{"formula": "K2HgSiSe4", "sg": "I-42m", "xc": "vdW-DF2", "elastic stiffness constant C13 [GPa]": 9.49, "elastic stiffness constant C33 [GPa]": 60.66, "elastic stiffness constant C44 [GPa]": 5.67, "Poisson's ratio (Voigt–Reuss–Hill average)": 0.311, "polycrystalline longitudinal sound velocity [km/s]": 2.824, "polycrystalline shear wave velocity [km/s]": 1.479}
{"formula": "Ti2ZnSn", "sg": "P4/mmm", "xc": "hybrid DFT (HSE06)", "elastic stiffness constant C13 [GPa]": 81.59, "elastic stiffness constant C33 [GPa]": 189.9, "elastic stiffness constant C44 [GPa]": 103.4, "Poisson's ratio (Voigt–Reuss–Hill average)": 0.236, "polycrystalline longitudinal sound velocity [km/s]": 5.654, "polycrystalline shear wave velocity [km/s]": 3.324}